When I4NbOTl (C2, monoclinic) is calculated with r2SCAN+rVV10, the bulk modulus is 19 GPa.

We ran HSE06 on SSrTe2 (P-42_1m, tetragonal) and found that its calculated band gap is 0.70 eV.